Calculated properties

compound	symmetry	method	energy of formation [eV per atom]
C7H13Cl3HgN2	Cc	r2SCAN+rVV10	-0.3
Ta6CoRu5	C2/m	r²SCAN	-0.4
Na3La2CeS6	C2/m	r2SCAN+rVV10	-2.1
KEu(CO3)2	C2/c	r²SCAN	-2.1
Zr3As	P42/n	r²SCAN	-0.8
Mn2ZnGa	I4/mmm	r²SCAN	-0.2
Zr5Mn7	P-1	r²SCAN	-0.1
Hf2Nb4Ga3C3	C2/c	r²SCAN	-0.7